Within r²SCAN, P-4m2 Si₃Ge with 3.8×10²⁰ Bi atoms/cm³ occupying 1.04% of the Si positions (ordered alloy, periodic array of neutral dopants, site beside 2 Si and 2 Ge, at the undoped r2SCAN lattice, site symmetry mm2, no spin-orbit coupling) (remark: not checked against measurements; another form is close in energy, and other methods may prefer it) is found to have a VBM shift upon doping, with host-core alignment of -0.015 eV, a spectral weight PKm(k) of the valence band edge state of 99 %, a fraction of the valence band edge state on bismuth of 1.4 %, a CBM energy of the doped crystal relative to the pristine CBM, after alignment at the host cores of -0.025 eV, an unfolded weight at the conduction band edge Ec of 99 % and a Bi-projected weight of the conduction-band edge of 0.9 %.
YCoGe₂ (space group #63) was studied in TASK (remark: not checked against measurements), where its ballistic conductance per unit area across the (001) plane equals 0.701 ×10¹⁵ S/m², its ballistic conductance per unit area across the (100) plane equals 0.597 ×10¹⁵ S/m², its ballistic conductance per unit area across the (010) plane equals 0.305 ×10¹⁵ S/m², its ballistic conductance per unit area across the (110) plane equals 0.586 ×10¹⁵ S/m², its ballistic conductance per unit area across the (101) plane equals 0.661 ×10¹⁵ S/m² and its ballistic conductance per unit area across the (011) plane equals 0.686 ×10¹⁵ S/m².
Within rev-vdW-DF2 with HSE06 band edges, the Zn interstitial in magnesium aluminate spinel (space group #227) (with the pure elements as reservoirs) (remark: a lower state may be missing; not checked against measurements) is found to have an E_form (EF at midgap) of 3.99 eV and an energetically most favorable charge state, Fermi level halfway between VBM and CBM of 2 e.
the aqueous [Bi(SO₄)₂(H₂O)₆]⁻ ion (distorted dodecahedral, singlet, ligand bound by 2 sulfuryl O; ligand, in any protonation state: sulfate) was studied in ωB97M-V/SMD//B3LYP-D4 with no outer waters, where its E_HOMO equals -9.920 eV, its LUMO energy level (E_LUMO, potentially a diffuse state) equals 0.580 eV, its Gibbs energy of solvation in a continuum solvent equals -501.1 kJ mol⁻¹ and its electric dipole moment μ (centre-of-mass origin) equals 30.48 D.
The reaction Ga-O + HCl → Ga-Cl + H-O of one molecule with one Ga-O bond in non-crystalline Ga₂O₃ (at one 2.03 Å bond picked for a low transition state, with the attacked Ga bonded to 5 O, and the leaving O to 4 Ga at angles of 92°, 94° and 138° to the bond) was studied in PBE0-D3(BJ) on r2SCAN+rVV10 geometries (remark: a learned potential made the glass; the molecule splits at another bond first), where its computed Eg (supercell, Γ, product state) equals 4.03 eV.
Within r2SCAN+rVV10, a surface Rh atom (bonded to H and 9 Rh, and to S of the adsorbate; 0.1 Å above the adsorbate-free surface's top heavy atom) beside reacted MeSH (split into CH3S (on Rh) and H (on Rh)) on uncovered (111) face of rhodium (coverage 1.01 per nm²) (remark: other products may be lower) is found to have a r(Rh-H) of 1.81 Å, a shortest Rh-Rh bond distance of 2.68 Å, a longest Rh–Rh bond length of 2.80 Å and a Rh–S bond length to the adsorbate of 2.22 Å.
An O atom (bonded to 2 In and 1 Ga; to 3 In and 1 Ga without the defect; 2.24 Å from the defect) at an O vacancy (charge +2; the missing O was bonded to 1 In and 2 Ga; nearest metals Ga at 2.1 Å, In at 2.1 Å, Ga at 2.2 Å, Ga at 2.6 Å and Ga at 3.4 Å) in amorphous In-Ga-O with In:Ga = 1:2 was studied in HSE06 on r2SCAN geometries (remark: such values missed their lab check; a learned potential made the glass), where its ¹⁷O quadrupole coupling constant (C_Q) equals 3.89 MHz.
Within PBE0-D3(BJ)/SMD//B3LYP-D4, the attack of aqueous F⁻, accompanied by NH₄⁺, on SiGe (modeled by the SiH(GeH₃)₂-GeH₃ cluster) with rupture of the Si–Ge bond (3 further explicit waters, etchant at 1 mol/L, its parts already together, associative path) (remark: this method missed its lab check; the change with temperature is unreliable; ωB97M-V's barriers for Ge and SiGe are far above those from measured etch rates) is found to have a log₁₀(k_TST/s⁻¹) per bond (80 °C, [preassociated etchant] = 1 M) of -4.0.